Simulation summary

formula  space group  case  functional  remark  result  lab value
alpha-TeO2  P41212  -  r²SCAN  -  hull distance 0.0 meV/atom; E_coh 3.71 eV atom⁻¹; mass density 5.86 g/cm3; formation energy with SOC -1.037 eV atom⁻¹  cohesive energy 3.495 eV per atom, density 6 g/cm³ (α (paratellurite), single crystal), formation enthalpy -77.75 kcal/mol, or -1.124 eV/atom (298 K)
quartz-type BAsO4  P3121  Cl on O's site, site 6c at 0.13 0.72 0.29, in the growth that favours it most  r2SCAN with HSE06 band edges  -  ΔEf(q = +1) with the Fermi energy at the VBM -0.21 eV; ΔEf(q = 0) with the Fermi energy at the VBM 4.29 eV; ΔEf(q = -1) with the Fermi energy at the VBM 7.84 eV  -
RhTe2Y6  No. 62  (101) face, Y termination above a half layer of Y, Rh, Y, Te and Y  r2SCAN+rVV10  -  γ_surf 1.08 J/m²  -
Cu2HgGeTeSe3  Cm  (11-1) surface, ending in half a plane of Hg over Se  r2SCAN+rVV10  -  average surface energy 0.51 J/m²; mean direction-averaged surface stress (tensile positive) -0.3 N/m  -
C9H7AgN2  No. 4  N-site O, Wyckoff position 2a (0.02, 0.51, 0.29)  r2SCAN+rVV10 with HSE06 band edges  -  number of unpaired electrons per defect of charge +1 0.00; number of unpaired electrons per defect of charge 0 1; number of unpaired electrons per defect of charge -1 0.00  -
O9Pb3Ti2Zr  No. 25  O vacancy, 1d site at (0.5, 0.5, 0.11), at the chemical potential limit giving the lowest defect formation energy  r2SCAN with HSE06 band edges  -  E_form (EF at midgap) 0.55 eV  -
MgGa2SiAs4  I-42m  C on As's site, in the growth that favours it most  r2SCAN with HSE06 band edges  further charges may be stable  E_form (EF at midgap) 2.48 eV  -
beta-salt of tartar  No. 15  interstitial Cu atom  HSE06  -  E(1-/1+) - E_VBM 3.87 eV; E_CBM - E(1-/1+) 1.92 eV  -
disodium tin trioxide (Na2SnO3)  No. 15  (001) face, a half layer of Na termination above 3 O  r²SCAN  -  position of filled surface states above the valence band edge 0.11 eV; mean in-plane tensile surface stress -0.8 N/m  -
Al2CS  No. 122  C on the S site  r2SCAN with HSE06 band edges  further charges may be stable  E(3+/4+) - E_VBM 0.32 eV; E_CBM - E(3+/4+) 2.20 eV; E(2+/3+) - E_VBM 0.36 eV; E_CBM - E(2+/3+) 2.16 eV; E(1-/2+) - E_VBM 0.84 eV; E_CBM - E(1-/2+) 1.68 eV  -
AgLaMg  No. 189  (11-21) face, a half layer of Ag termination above a half layer of Mg and 2 Ag  r²SCAN  -  work function φ 3.34 eV  -
8H-zinc monosulfide  -  Zn self-interstitial  r2SCAN with HSE06 band edges  further charges may be stable  zero-phonon transition energy for hole capture by the q = +1 defect 2.28 eV; relaxation energy for hole capture in charge state +1 0.83 eV; emission maximum assuming radiative hole capture by a center of charge +1 1.44 eV; FWHM at 300 K of the luminescence from hole capture by a centre of charge +1 0.51 eV  -